DFT results

Compound  Symmetry  System  Theory  Result
CaMnF4  I4/mcm  biaxially strained by +2.4% in the (001) plane  r2SCAN  largest single-site spin moment (m_max) 4.208 μ_B
Zr3SnS8  -  sheet  PBE  E_vac − EF 6.51 eV
CO2  Fm-3m  -  HSEsol  calculated bandgap energy 0.00 eV
MnSiF6  P4/mmm  -  rev-vdW-DF2  DOS near EF (about ±0.2 eV) 0.097 states/eV per atom; spin polarization near the Fermi level 33.97 %; largest single-site spin moment (m_max) 4.278 μ_B